DFT results

Within r²SCAN, trigonal KTlSnF₆ in P3̄1c is found to have a formation energy of -2.70 eV atom⁻¹.
monoclinic CsAgSrBr₄ in P2₁/m was studied in r2SCAN+rVV10, where its formation energy equals -1.73 eV atom⁻¹.
tetragonal LaPdBeN in P4/nmm was studied in r²SCAN, where its formation energy equals -1.14 eV atom⁻¹.
Within r2SCAN+rVV10, rhombohedral C₁₂H₁₈F₁₂FeN₆Sb₂ in R3̄ is found to have a formation energy of -0.80 eV atom⁻¹.
tetragonal Cs₅AsP₄Se₁₂ in P4₂/m was studied in r2SCAN+rVV10, where its formation energy equals -0.77 eV atom⁻¹.
Within r²SCAN, monoclinic SrB₂S₄ in Cc is found to have a formation energy of -1.09 eV atom⁻¹.
monoclinic LiMnTiO₄ in C2/c was studied in r2SCAN+U, where its formation energy equals -2.64 eV atom⁻¹.
Within r²SCAN, orthorhombic Nd₃SbO₇ in Cmcm is found to have a formation energy of -3.10 eV atom⁻¹.
Within r²SCAN, monoclinic Ba₂HgB₂S₆ in C2/m is found to have a formation energy of -1.19 eV atom⁻¹.
tetragonal BaPuF₅ in P4/mmm was studied in r²SCAN, where its formation energy equals -4.18 eV atom⁻¹.
tetragonal VGa₃ in I4/mmm was studied in r²SCAN, where its formation energy equals -0.19 eV atom⁻¹.
Within r²SCAN, orthorhombic CaNi₆In₆ in Immm is found to have a formation energy of -0.23 eV atom⁻¹.
Pd4AgAu in P2/c was studied in r²SCAN, where its formation energy equals -0.03 eV atom⁻¹.
Within r²SCAN, hexagonal HfZrCS in P6₃mc is found to have a formation energy of -1.52 eV atom⁻¹.
triclinic AlGe in P1̄ was studied in r²SCAN, where its formation energy equals 0.05 eV atom⁻¹.
tetragonal KAcTe₄ in P4/nbm was studied in r2SCAN+rVV10, where its formation energy equals -1.19 eV atom⁻¹.
orthorhombic TiNbZnSn in Pmmm was studied in r²SCAN, where its formation energy equals -0.23 eV atom⁻¹.
Within r²SCAN, orthorhombic Hf₂MoZn₂ in Cmmm is found to have a formation energy of -0.14 eV atom⁻¹.
Within r²SCAN, tetragonal LaIrPdGa₂ in P4/nmm is found to have a formation energy of -0.84 eV atom⁻¹.
CaSnO2S in P4mm was studied in r²SCAN, where its formation energy equals -2.08 eV atom⁻¹.
monoclinic Zr₃Au₄Ga₂ in C2/m was studied in r²SCAN, where its formation energy equals -0.62 eV atom⁻¹.
Within r²SCAN, Y2Ni8P in Amm2 is found to have a formation energy of -0.51 eV atom⁻¹.
monoclinic PdPt₃Cu₆ in P2₁/m was studied in r²SCAN, where its formation energy equals -0.14 eV atom⁻¹.
When VF3 (R-3c) is measured, the formation enthalpy is -1297 kJ/mol (298.15 K). Within r2SCAN+U, tetragonal VF₃ in I4₁/a is found to have a formation energy of -3.18 eV atom⁻¹.